Computed values

CaSnO3/KxNa1−xSbO3 (x = 0.5) heterojunction, (001) orientation, at the in-plane lattice constant of GdScO3 | a dielectric-dependent hybrid+SOC | hole barrier from the first layer into the second -0.171 eV | theoretical first layer's gap 4.95 eV | theoretical second layer's gap 2.19 eV
In0.625Ga0.375As0.5625P0.4375/In0.5Al0.5As0.375P0.625 heterojunction, (001) orientation, at the in-plane lattice constant of InP | HSE06+SOC | hole barrier from the first layer into the second 0.282 eV | theoretical first layer's gap 0.915 eV
AlN/InxAl1−xN (x = 0.125) heterojunction, (0001) orientation, at the in-plane lattice constant of In0.03Ga0.97N | HSE06+SOC (remark: this method failed a lab check: barrier for holes) | hole barrier from the first layer into the second 0.0547 eV
PbTiO3/CaSnO3 heterojunction, (001) orientation, at the in-plane lattice constant of NaNbO3 | a dielectric-dependent hybrid+SOC | hole barrier from the first layer into the second 1.97 eV | theoretical first layer's gap 2.35 eV | theoretical second layer's gap 5.27 eV
β-Al0.5In0.25Ga1.25O3/β-(AlxGa1−x)2O3 (x = 0.75) heterojunction, (−201) orientation, at the in-plane lattice constant of β-Al1.5In0.25Ga0.25O3 | a dielectric-dependent hybrid+SOC (remark: this method failed a lab check: barrier for holes) | hole barrier from the first layer into the second 0.603 eV
PbGeO3/NaSbO3 on LaAlO3(001) | a dielectric-dependent hybrid+SOC | hole barrier from the first layer into the second 2.00 eV | theoretical first layer's gap 0.870 eV | theoretical second layer's gap 4.08 eV
PbTiO3/NaTaxSb1−xO3 (x = 0.5) heterojunction, (001) orientation, at the in-plane lattice constant of LaAl0.75Ga0.25O3 | a dielectric-dependent hybrid+SOC | hole barrier from the first layer into the second 2.23 eV | theoretical first layer's gap 2.16 eV | theoretical second layer's gap 5.56 eV
PbSnxTi1−xO3 (x = 0.75)/CaSnO3 heterojunction, (001) orientation, at the in-plane lattice constant of PbSn0.75Ti0.25O3 | a dielectric-dependent hybrid+SOC | hole barrier from the first layer into the second 1.24 eV | theoretical first layer's gap 3.45 eV | theoretical second layer's gap 4.61 eV
AlxGa1−xN (x = 0.1875)/AlN heterojunction, (10−10) orientation, at the in-plane lattice constant of Al0.75Ga0.25N | HSE06+SOC (remark: this method failed a lab check: barrier for holes) | hole barrier from the first layer into the second 0.754 eV
Al0.25Ga0.75N/AlN on Al0.625Ga0.375N(0001) | HSE06+SOC (remark: this method failed a lab check: barrier for holes) | hole barrier from the first layer into the second 0.488 eV
β-Ga2O3/β-Al1.5In0.5O3 on β-Ga2O3(001) | a dielectric-dependent hybrid+SOC (remark: this method failed a lab check: barrier for holes) | hole barrier from the first layer into the second 0.254 eV
InAs/Al0.5Ga0.5As0.375Sb0.625 on InP(001) | HSE06+SOC | hole barrier from the first layer into the second -0.186 eV | theoretical first layer's gap 0.319 eV